Simulation summary

Task: estimate the MACE-MPA-0 (machine-learned potential) result for monoclinic Y₄PO₄I (C2/m).
Answer: energy of formation -2.93 eV per atom

Task: estimate the CHGNet 0.3.0 (machine-learned potential) result for K4ZnP2 (R-3m) (+1% biaxial strain in the (0001) plane).
Answer: energy relative to the unstrained cell 0.565 meV/atom and mean in-plane stress, positive in tension 0.267 GPa

Task: estimate the GGA-PBEsol result for TiNbCN (Cm) (+1.5% biaxial strain in the (001) plane).
Answer: density of states within about 0.4 eV of the Fermi level 0.352 states/eV per atom, energy relative to the unstrained cell 7.929 meV/atom and mean in-plane stress, positive in tension 8.374 GPa

Q: What does r²SCAN give for monoclinic ZrTi₃Si₂Ge₂ (Pm) (biaxially strained by -1.5% in the (001) plane)?
A: The density of states within about 0.2 eV of the Fermi level is 0.364 states/eV per atom, the energy relative to the unstrained cell is 6.146 meV/atom and the mean in-plane stress, positive in tension is -4.000 GPa.

Q: What does SevenNet-l3i5 (machine-learned potential) give for tetragonal Ti₂MnIr (P4/mmm) (remark: without LO-TO splitting)?
A: The top optical phonon is 289 cm⁻¹.

Q: What does PET-OMAD-S (machine-learned potential) give for trigonal Ta₂W₃C₂N₃ (P3m1) (biaxially strained by +0.5% in the (0001) plane)?
A: The volume is 10.5 Å³ per atom.

Measurements on unstrained WB (tetragonal, I41/amd) find a = 3.11, c = 16.92 Å and a density of 16 g/cm³ (X-ray density).
Q: What does r²SCAN give for α-WB (I41/amd) (-1% uniaxial strain along [110])?
A: The lattice constant a is 3.118 Å, the lattice constant c is 16.96 Å, the density is 15.68 g/cm³, the mean distance to the nearest neighbour is 2.091 Å, the shortest distance from B to its first shell of neighbours is 1.882 Å and the longest distance from B to its first shell of neighbours is 1.882 Å.

Q: What does PBE+D4 give for a free-standing 2D crystal of As₄S₃Se₃ (both in-plane lattice constants changed by +2%) (remark: doubtful)?
A: The electron affinity is 4.61 eV.

Q: What does GGA-PBEsol give for K4InTaCl12 (R-3m) (-1.5% biaxial strain in the (0001) plane) (remark: doubtful)?
A: The hole mass (harmonic mean over directions) is 1.389 m_e.

Q: What does GGA-PBEsol give for cubic Ag₂Pb (Fm3̄m)?
A: The density is 9.905 g/cm³, the mean distance to the nearest neighbour is 2.845 Å, the lattice constant a is 6.570 Å and the mean distance from the Ag site to its 4 nearest neighbours is 2.845 Å.

Measurements on unstrained LaN (Fm-3m) find a Debye temperature of 300 K (calorimetric).
Q: What does GGA-PBEsol give for LaN (Fm-3m) (on the lattice of LaO)?
A: The elastic constant C44 is 62.16 GPa, the Poisson's ratio (Hill average) is 0.313, the longitudinal speed of sound in a polycrystal is 5.989 km/s, the transverse speed of sound in a polycrystal is 3.122 km/s and the elastic Debye temperature is 407.9 K.

Task: estimate the PET-OMat-S (machine-learned potential) result for orthorhombic Ca₂FeNbO₆ (Pmm2).
Answer: volume 13.0 Å³ per atom